Pb2HgS3 (C2/m) / HISS+SOC / electron effective mass 0.23 m₀
Co3Pd5Ni2 (P3m1) / MACE-MPA-0 (machine-learned potential) / formation energy from the elements 0.1 eV per atom
MgIrP (P-62m) / HSE06 (remark: doubtful: it includes the strain energy of another functional's geometry) / formation energy from the elements -0.8 eV per atom
Nb4W2Mo3 (P-3m1), (11-20) surface, 9.0 Å film / r2SCAN+SOC / electronic density of states near the Fermi level (within about 0.2 eV) 0.762 states/eV per atom
hexagonal Ba₃Al₅ (P6₃/mmc), In_Al center (3-fold site), on 1 of 20 sublattice sites / HSE06 / substitutional energy -0.4 eV
fluorite-type PtSn₂, Cd_Pt center, on 1 of 8 sublattice sites / HSE06 (remark: doubtful) / substitutional energy 2.7 eV
Cd2OS (Cmc21), (110) surface, 7.0 Å film / r2SCAN (remark: doubtful: the cells may differ in a second way, such as a distortion that only some of them made, so their differences needn't come from the stated change) / IP 6.2 eV
hexagonal Mg₂FeGa₃ (P6₃/mmc), (101̄0)-oriented surface, thickness t = 4.5 Å / PBEsol+SOC / surface energy per unit area 0.9 J/m²
Y3Cu (P4/mmm), (110) surface, 4.9 Å film / r2SCAN+SOC / work function Φ 2.8 eV
monoclinic AgTeO₃ (P2₁/m), Br_Te center (6-fold site), on 1 of 8 sublattice sites / HSE06 (remark: doubtful) / calculated width of the largest electronic gap close to EF 1.499 eV
orthorhombic zinc(II) oxide (Pbca), (010)-oriented surface, thickness t = 9.6 Å / HSEsol / calculated electronic band gap 2.8 eV [experiment: bulk ZnO (hexagonal): band gap = 3.3 eV (4 K, direct)]
trigonal HfWSi₂C₄ (P3m1), (112̄0)-oriented surface, thickness t = 6.4 Å / PBEsol / surface energy per unit area 1.8 J/m²
tetragonal NbMoO₄ (I4̄m2) / PBEsol / formation energy from the elements -2.3 eV per atom
monoclinic InAlSe₂ (C2/c), (001)-oriented surface, thickness t = 17.2 Å / TASK / E_vac − E_CBM 3.4 eV
Cd5B3O9Cl (Cm), neutral B vacancy (site 2 of 2), 36-atom cell, from the pure elements / PBEsol / E_form 8.2 eV
CuBi, Sb_Bi center (11-fold site) in a sheet, on 1 of 16 sublattice sites / PBEsol (remark: doubtful) / electronic density of states near the Fermi level (within about 0.4 eV) 0.341 states/eV per atom